We ran revTPSS on a 2D sheet of monoclinic arsenic triselenide (As₂Se₃) [C2/m, monoclinic] (layer number N = 1) and found that its E_vac − E_VBM is 5.12 eV.

When the (100) surface plane of tetragonal zirconia (ZrO₂) [P4₂/nmc, tetragonal] (3.6 Å thin film) is calculated with DFT-PBEsol, the E_vac − E_VBM is 6.16 eV.

We ran DFT (LDA) on the wurtzite aluminum phosphide (11-20) surface (7.8 Å thin film) and found that its E_vac − E_VBM is 6.02 eV.

We ran DFT-r2SCAN on a 2D sheet of 2H-tungsten ditelluride [P6₃/mmc, hexagonal] (thickness of 2 layers) and found that its E_vac − E_VBM is 4.76 eV.